First-principles data

PBEsol+SOC predicts that AlNi₂B₂ in No. 65 has a DOS within ~0.2 eV of EF of 0.239 states/eV per atom.